DFT results

Task: estimate the r²SCAN result for phosphorus impurity at the CSL Σ9 (221)[1-10] symmetric tilt boundary in fcc iridium (most stable interstitial site, one solute atom per 0.89 nm²) (remark: this method missed its lab check).
Answer: E$_{seg}$ vs. substitutional solute in bulk Ir (E$_{seg}$ < 0: segregation favored) -2.12 eV